| Compound | Case | Functional | Remark | log₁₀ of the uptake-rate ratio of Ru(0001) to hydroxylated Si3N4 at 150 °C | log₁₀ of the uptake-rate ratio of Ru(0001) to hydroxylated Si3N4 at 250 °C | log₁₀ of the uptake-rate ratio of Ru(0001) to hydroxylated Si3N4 at 350 °C |
|---|---|---|---|---|---|---|
| bare Ru(0001) versus β-Si3N4(0001) with 6.0 OH and 6.0 NH per nm² | initial uptake of bis(ethylcyclopentadienyl)ruthenium after the inhibitor 3-hexyne (100 Pa; a layer with a one-molecule gap in each cell wherever it stays), precursor at 10 Pa | transition-state theory on r2SCAN+rVV10 (no better than guessing on published processes) | this method missed its lab check on sticking probabilities; first steps on ideal surfaces, not a film's selectivity; the slab has a lower form; this approach missed its lab check on selectivity; uptake on Ru(0001) is rough | 18.8 | 13.9 | 10.6 |